First-principles data

formula & system & method & remark & ¹⁷O quadrupole coupling C_Q (eQV_zz/h) [MHz] & electric field gradient asymmetry parameter \\
\hline
amorphous InGaZnO4 of low density (5.53 g/cm³) & O atom (neighbours Ga at 1.87 Å (which has 4 O), Zn at 1.95 Å (3 O), Zn at 2.05 Å (4 O), In at 2.38 Å (6 O); 3.64 Å from the defect) at an O vacancy holding one H (charge -1; as H on metal; the missing O was bonded to 1 Ga and 2 Zn; nearest metals Ga at 1.8 Å, Zn at 2.1 Å, Zn at 2.6 Å, In at 2.9 Å and Ga at 3.1 Å) & r2SCAN meta-GGA & such values missed their lab check; a learned potential made the glass; the structure isn't a minimum in HSE06; it may ionize in a larger cell; metals trap two of the electrons, and in HSE06 such forms are almost never as stable as charge +1; includes a lasting rearrangement of the glass; the sign means little, as η is near 1 & -1.73 & 0.92 \\